formula & symmetry & system & functional & N(E) within ~0.4 eV of E$_F$ [states/eV per atom] \\
\hline
Sr2MgAu3Ga4 & P-4m2 & neutral Au vacancy (5-fold site), 30-atom cell & DFT-HSE06 & 0.398 \\
Co$_5$Te$_6$ & R$\bar{3}$ & - & TM & 0.725 \\
Ti$_6$InBi & Amm2 & neutral vacancy on the titanium sublattice (site 2 of 4), 32-atom cell & HISS & 0.754 \\
Zr$_2$AuZn & P4/mmm & neutral vacancy on the zinc sublattice, 32-atom cell & DFT-r2SCAN & 0.951 \\